Calculated properties

- HfNbCN (P3m1, #156), in the TaNbCN lattice: PBEsol electronic density of states near the Fermi level (within about 0.2 eV) 0.620 states/eV per atom, average electron speed at the Fermi level 3.176 10⁵ m/s
- LaBiTi2O6 (P4/mmm, #123), in the LaBiAl2O6 lattice: PBE electronic density of states near the Fermi level (within about 0.2 eV) 0.525 states/eV per atom
- HgZrNSb (P3m1, #156), in the HgTiNSb lattice: PBE (remark: doubtful) electronic density of states near the Fermi level (within about 0.2 eV) 0.185 states/eV per atom
- rock-salt TiN (Fm-3m), -4.5% biaxial strain in the (001) plane, other dimensions held: revPBE electronic density of states near the Fermi level (within about 0.2 eV) 0.382 states/eV per atom, average electron speed at the Fermi level 7.572 10⁵ m/s, strain energy 97.76 meV atom⁻¹, average in-plane normal stress (+ tensile, − compressive) -40.64 GPa
- GeSb2Te4 (R-3m), +1% biaxial strain in the (0001) plane: r²SCAN (remark: doubtful) electronic density of states near the Fermi level (within about 0.2 eV) 0.340 states/eV per atom
- Hg2O (dimercury oxide) (Pn-3m, #224): r²SCAN (remark: doubtful) electronic density of states near the Fermi level (within about 0.2 eV) 0.263 states/eV per atom
- Nb3WMo3 (R3m, #160): PBEsol electronic density of states near the Fermi level (within about 0.2 eV) 0.840 states/eV per atom
- LiNbSe3 (R-3c, #167), under an applied pressure of 16 GPa: PBEsol (remark: doubtful) electronic density of states near the Fermi level (within about 0.2 eV) 0.160 states/eV per atom